Computed values

Crystal, Symmetry, Case, Theory, Remark, Result
NbRbO2, P6_3/mmc, -, r2SCAN meta-GGA, -, theoretical band gap 1.03 eV
DyAlO3, Pnma, (121) surface, r2SCAN meta-GGA, 4f levels left out, ionization potential 6.68 eV
SnBi2Tl2O6, P-3, -, HSE06 hybrid DFT, -, theoretical least direct gap 3.16 eV
SnAlPt8Ge6, Pm, -, r2SCAN meta-GGA, -, volume 16.7 Å³ per atom